TaSi2 in P6/mmm | MACE-MPA-0 (machine-learned potential) | energy relative to the Fddd structure: 497.8 meV/atom